First-principles data

r²SCAN predicts that the (010) surface of Ca3YZr2N6 in C2/m (5.0 Å film) has a mean nearest-neighbor separation of 2.243 Å, a separation of the film's two opposite outermost atomic planes of 3.515 Å and a shortest interatomic contact of 2.115 Å. PET-MAD-S 1.6 (machine-learned potential) predicts that MgCu6Zn6 in P6/mmm has a second-order elastic constant C44 of 23.77 GPa, a polycrystalline Poisson's ratio ν (Hill average) of 0.345, a longitudinal wave velocity of the polycrystalline aggregate of 4.511 km/s, an aggregate shear-wave velocity V_S of 2.196 km/s and a θ_D^el of 308.4 K. PBEsol+DMFT predicts that Ba2Nb5O9 in P4/mmm has a maximum dynamically screened moment of a d shell in the paramagnetic state of 0.160 μ_B and a largest equal-time local magnetic moment of any d shell of 1.552 μ_B. LDA+SOC gives a freestanding sheet of Cl1 Sb1 Te1 in P3m1 (1L nanosheet) an average electron effective mass of 0.14 m0. GGA-PBEsol predicts that Cd substituting for In in In2Se in P63/mmc (1 in 16) has a density of states within about 0.4 eV of the Fermi energy of 0.316 states/eV per atom. SOGGA gives an antimony-on-tellurium substitution (site 6 of 8) in ordered Cd₀.₃₇₅Zn₀.₆₂₅Te in Cm (on 1 of 24 sublattice sites) (remark: doubtful: it includes the strain energy of another functional's geometry) a substitutional energy of 1.44 eV. HSE06 gives the CuMoO₄-III (001) surface in P1̄ (11.6-Å-thick slab) (remark: not the ground state) a mean nearest-neighbor separation of 1.827 Å, a separation of the film's two opposite outermost atomic planes of 10.04 Å and a shortest interatomic contact of 1.734 Å. HISS predicts that the Al3 Co2 Ni1 (112̄0) surface in P3m1 (6.7-Å-thick slab) (remark: doubtful) has a work function φ of 4.14 eV. GGA-PBEsol gives Rh3 Sc2 Sn2 in Cm a density of states within about 0.4 eV of the Fermi energy of 0.437 states/eV per atom. GGA-PBEsol gives C substituting for N (site 4 of 4) in Ta7NbN8 in C2 (1 in 24) a substitutional energy of 1.75 eV. PET-MAD-S 1.6 (machine-learned potential) gives Hf1 Mo2 Ti1 V3 in C2/m a formation enthalpy of -0.01 eV per atom. HSE06 gives a neutral selenium-site vacancy (site 1 of 2) in In4 Sb1 Se3 in I4/mmm (32-atom host supercell, chemical potentials taken from the elemental phases) (remark: doubtful: it includes the strain energy of another functional's geometry) a ΔE_f of 1.63 eV. r2SCAN+rVV10 predicts that Al2 Ni3 Zn1 in P4/mmm has a volume per atom of 11.6 Å^3/atom. r²SCAN gives Cu1 Ru4 Zr5 in P4/mmm a formation enthalpy of -0.60 eV per atom. HSE06 predicts that Ag1 Pd1 S4 V2 in P3̄m1 (remark: doubtful: it includes the strain energy of another functional's geometry) has a formation enthalpy of -0.83 eV per atom. GGA-PBEsol gives an oxygen-on-fluorine substitution (site 3 of 3) in Ag1 F5 Mg2 in Cmcm (on 1 of 30 sublattice sites) a substitutional energy of 2.76 eV. HSE06 predicts that Co1 Cu3 in P6̄m2 has a density of states within about 0.2 eV of the Fermi energy of 0.267 states/eV per atom, a spin polarization near the Fermi level of -11.03 % and a maximum local spin moment of 2.104 μ_B. PET-OMat-S (machine-learned potential) predicts that the Ca2 O4 V1 (010) surface in Pbam (4.6-Å-thick slab) has a surface energy σ of 1.27 J/m^2. HSE06 predicts that a neutral gold antisite on the palladium site in Au1 Pd1 in C2/m (36 atoms/cell) (remark: doubtful: the average over energy may be far from the value at the Fermi level itself, and can even change the other way) has a density of states within about 0.4 eV of the Fermi energy of 0.408 states/eV per atom. r²SCAN gives a neutral arsenic-site vacancy in a sheet of As2 Ge2 Sr1 (35 atoms/cell) (remark: doubtful) a work function φ of 4.46 eV. LDA predicts that the Ge1 O6 Ti2 (010) surface in C2/c (12.3-Å-thick slab) has an ionization energy of 6.64 eV. GGA-PBEsol predicts that the In6 Pd4 Sr1 (001) surface in I4̄2m (10.0-Å-thick slab) has a surface energy σ of 1.12 J/m^2. GGA-PBEsol gives a chlorine-on-nitrogen substitution in inverse perovskite Ti₃InN (11.1% Cl-doped) an a of 4.184 Å, an average distance from the dopant site to its 6 nearest neighbors of 2.283 Å and a relative change in volume per atom of 2.609 %. rev-vdW-DF2 gives a rhenium-on-silicon substitution (site 2 of 2) in hexagonal Pd₂Si (5.56% Re-doped) a density of states within about 0.4 eV of the Fermi energy of 0.273 states/eV per atom.